Simulation summary

Task: estimate the transition-state theory on ωB97M-V//PBE0-D3(BJ) result for the gas-phase reaction Hf(NiPr2)4 → Hf(NHiPr)(NiPr2)3 + propene (remark: not checked against measurements).
Answer: log10 of the high-pressure-limit rate constant in s⁻¹ at 200 °C -17.7, log10 of the high-pressure-limit rate constant in s⁻¹ at 300 °C -12.3 and log10 of the high-pressure-limit rate constant in s⁻¹ at 400 °C -8.5

Task: estimate the DFT (r2SCAN) result for Ge on Si's site next to Sn on Si's site in α-quartz SiO2 (P3221) (charge 0, atom: Sn with 4 O at 1.91 to 1.92 Å, part of the defect).
Answer: ground-state partial charge on tin from Bader analysis 2.53 e

Task: estimate the rev-vdW-DF2 result for AlCl adsorbed on Al-terminated Al3Ti(110).
Answer: closest Al(ads)–Ti(surf) contact 2.53 Å, shortest aluminum-aluminum bond from adsorbate to surface 2.91 Å and intramolecular Al–Cl bond length of the adsorbed species 2.12 Å

Q: What does r²SCAN+SOC give for Y₃Os₈B₆ (#69) (r2SCAN-relaxed structure, a < b < c)?
A: The G/A (ballistic) across (001) is 0.341 ×10¹⁵ S/m², the G/A (ballistic) across (100) is 0.370 ×10¹⁵ S/m², the G/A (ballistic) across (010) is 0.285 ×10¹⁵ S/m², the G/A (ballistic) across (110) is 0.361 ×10¹⁵ S/m², the G/A (ballistic) across (101) is 0.372 ×10¹⁵ S/m² and the G/A (ballistic) across (011) is 0.319 ×10¹⁵ S/m².

Task: estimate the TASK on r²SCAN geometries result for SiGe (F-43m) with a substitutional gallium concentration of 1.5×10²¹ cm⁻³ (6.25% of the germanium sublattice) (ordered alloy, neutral dopants in a periodic supercell, undoped r2SCAN lattice parameters, without SOC) (remark: the same calculation in HSE06 missed its lab check).
Answer: calculated change in E_g on adding as many holes to the undoped host in jellium 0.035 eV, conductivity effective mass of the undoped host with an equal hole concentration in jellium 0.322 m_0 and unscreened intraband plasma energy ħω_p of the undoped host cell charged with an equal number of holes in jellium 2.50 eV

Q: What does ωB97M-V//ωB97X-D3(BJ) give for the abstraction reaction SiH(CH₃)₃ + H → Si(CH₃)₃ + H₂ in the gas phase?
A: The ratio of the Eckart tunneling-corrected to the uncorrected rate constant for the highest TS at 100 °C is 1.8, the ratio of the Eckart tunneling-corrected to the uncorrected rate constant for the highest TS at 200 °C is 1.4, the ratio of the Eckart tunneling-corrected to the uncorrected rate constant for the highest TS at 300 °C is 1.3 and the ratio of the Eckart tunneling-corrected to the uncorrected rate constant for the highest TS at 400 °C is 1.2.

Q: What does RPBE//rev-vdW-DF2 give for Ti(N(CH3)2)2(HCl)(NH2) adsorbed on N/Ti-terminated TiN(100) (remark: the same calculation in rev-vdW-DF2 missed its lab check; some starts fell apart, so it may be short-lived)?
A: The formation energy E_f with respect to solid titanium and gaseous CH₄, NH₃, HCl and H₂ is 3.64 eV.

Task: estimate the rev-vdW-DF2 result for CoCp adsorbed on Co/Si-terminated CoSi2(110) (remark: this method missed its lab check).
Answer: reaction energy of formation from solid cobalt, gaseous CH₄ and gaseous H₂ 4.14 eV